First-principles data

At the r2SCAN on r2SCAN+rVV10 geometries level, a surface Hf atom (bonded to 4 O and 2 F, and to N of the adsorbate; 3.3 Å below the adsorbate-free surface's top heavy atom) beside intact adsorbed N2H4 on a-HfO₂ with F coverage of 6.7 nm⁻² (adsorbate coverage of 0.84 per nm²) (remark: one small patch, and a learned potential made the glass; the surface is metastable, as it has a lower form; a bond of the surface opens) shows a Bader charge of Hf (ground state) of 2.67 e and a Bader charge of Hf (with the core hole, counting its charge) of 2.82 e.
At the LAK on r2SCAN geometries level, an O atom (bonded to 4 In at 2.13 to 2.31 Å) in amorphous mixed oxide of indium, gallium and zinc in the atomic proportions 3:1:1 (quenched, defect-free, sample ID 8) (remark: such values missed their lab check; a learned potential made the glass) shows a quadrupole coupling C_Q of ¹⁷O of -2.76 MHz.
At the r2SCAN on HSE06 geometries level, the indium-aluminum pair (In(Sn)–Al(Sn)) in rutile SnO₂ in P4₂/mnm, tetragonal (charge -1, spin 1/2, about Cs symmetry, nucleus: O with 1 Al at 2.06 Å, 1 Sn at 2.18 Å and 1 In at 2.31 Å, with the most spin) shows a quadrupole coupling eQVzz/h of ¹⁷O of -11.1 MHz and a net spin on the atom (in its Voronoi cell) of 0.778 electrons.
According to r2SCAN+rVV10, the band of the O-H stretch of weakly hydrogen-bonded OH bonded to Si (the higher in wavenumber of 2 such; 2 modes per cell) at the reacting site after the step O-SiMe3* + AlCl3 → O-AlCl2* + SiMe3Cl (earlier: SiMe3(NMe2) binds at O-H and loses NMe2 as HNMe2) on (101) surface of α-cristobalite SiO₂ with 4.9 Q³ silanols/nm² (supercell cross-section 1.6 nm²) (remark: not checked against measurements; the product may have lower forms) has an infrared intensity (per cell, field normal to the surface) of 22 km/mol.
According to r2SCAN+rVV10//rev-vdW-DF2, the forward step from cyclo[CCHCH₂CHCHCHCHCH]* to cyclo[CCCH₂CHCHCHCHCH]* + H* on the Al/Cu-terminated (101) surface of θ-CuAl₂ (remark: not checked against measurements) has a reaction energy (each species adsorbed separately) of 0.08 eV.
According to HSE06 ΔSCF on r2SCAN+rVV10 geometries, an N atom (bonded to C and Ta; accepting an H bond from O) of intact adsorbed Ta(NtBu)(NEt2)3 on amorphous Al₂O₃ with 7.2 OH groups/nm² (adsorbate coverage of 0.45 per nm²) (remark: not checked against measurements; one small patch, and a learned potential made the glass; the surface is metastable, as it has a lower form; at best metastable, as a reacted form is lower) has a core-level N 1s binding-energy shift (relative to N bonded to C and Ta in gaseous Ta(NtBu)(NEt2)3) of -0.52 eV.
According to PBEsol on HSE06 geometries, Al on Ga's site with added H (charge +1; 6.3 Å into the amorphous InGaZnO4 from the interface; nearest its centre are O at 1.1 Å, H at 1.3 Å and Al at 1.3 Å) in a stack of bilayer model 2 of a-SiO₂ on top of a-InGaZnO₄ (remark: atoms' shifts narrowly missed their lab check; one small model of the interface; includes a wider rearrangement of the stack) has an initial-state O 1s binding-energy shift caused by the defect (one atom 1.1 Å from the defect's centre) of -0.27 eV, an initial-state O 1s binding-energy shift caused by the defect (one atom 2.0 Å from the defect's centre) of -0.23 eV, an initial-state O 1s binding-energy shift caused by the defect (one atom 2.1 Å from the defect's centre) of 0.92 eV, an initial-state O 1s binding-energy shift caused by the defect (one atom 2.4 Å from the defect's centre) of -0.31 eV, an initial-state Zn 2p binding-energy shift caused by the defect (one atom 2.6 Å from the defect's centre) of 0.20 eV and an initial-state In 3d binding-energy shift caused by the defect (one atom 2.8 Å from the defect's centre) of 0.22 eV.
At the detailed balance with unit sticking on optB88-vdW//rev-vdW-DF2 level, CO₂ adsorbed on the Al/Ru-terminated RuAl(110) surface (remark: the same calculation in rev-vdW-DF2 missed its lab check on binding energies) shows a log10 of the desorption rate constant in s⁻¹ (200 °C) of 9.0, a log10 of the desorption rate constant in s⁻¹ (300 °C) of 10.1 and a log10 of the desorption rate constant in s⁻¹ (400 °C) of 10.9.